DFT results

formula	symmetry	system	functional	remark	result
monoclinic O2Zr	-	germanium–silicon defect pair (GeZr–SiZr), charge -1, spin 1/2, about C1 symmetry, nucleus: O with 1 Ge at 1.82 Å and 2 Zr at 2.11 to 2.18 Å, 1.82 Å from the atom with the most spin	r2SCAN on HSE06 geometries	this charge is never the stable one; in a test radical the isotropic part was over 25% off the all-electron value	Fermi contact hyperfine coupling a_iso of ¹⁷O -46.5 MHz; uniaxial hyperfine constant b of the oxygen-17 nucleus (A∥ = a + 2b) -10.3 MHz
monoclinic HfO2	-	yttrium–copper defect pair (Y_Hf–Cu_i), charge +1, spin 1/2, about C1 symmetry, nucleus: O with 1 Cu at 1.90 Å, 2 Hf at 2.13 to 2.14 Å and 1 Y at 2.30 Å, 1.9 Å from the atom with the most spin	r2SCAN on HSE06 geometries	in a test radical the isotropic part was over 25% off the all-electron value	Fermi contact hyperfine coupling a_iso of ¹⁷O -34.5 MHz; uniaxial hyperfine constant b of the oxygen-17 nucleus (A∥ = a + 2b) -18.4 MHz
ordered Hf0.5Zr0.5O2	Pc	tungsten–vacancy defect pair (WHf–VO), polar orthorhombic phase, Hf and Zr in alternate (001) planes, charge +1, spin 1/2, on the O site with 2 Hf and 2 Zr at a mean 2.19 Å, about C1 symmetry, nucleus: O with 1 W at 1.94 Å, 1 Hf at 2.19 Å and 1 Zr at 2.21 Å, 1.94 Å from the atom with the most spin	DD-PBE0 on HSE06 geometries	-	Fermi contact hyperfine coupling a_iso of ¹⁷O -0.06 MHz; uniaxial hyperfine constant b of the oxygen-17 nucleus (A∥ = a + 2b) -7.34 MHz; ¹⁷O NQCC 3.00 MHz; Voronoi spin population of the atom 0.053 electrons
α-Al2O3	-	calcium–calcium defect pair (CaAl–CaAl), charge -1, spin 1/2, about C1 symmetry, nucleus: O with 2 Al at 1.85 to 1.92 Å and 2 Ca at 2.12 to 2.22 Å, with the most spin	HSE	-	Fermi contact hyperfine coupling a_iso of ¹⁷O -68.3 MHz; uniaxial hyperfine constant b of the oxygen-17 nucleus (A∥ = a + 2b) -82.2 MHz; ¹⁷O NQCC -8.73 MHz; EFG asymmetry parameter η 0.66; Voronoi spin population of the atom 0.504 electrons; s-orbital spin population in the atom's PAW sphere 0.012 electrons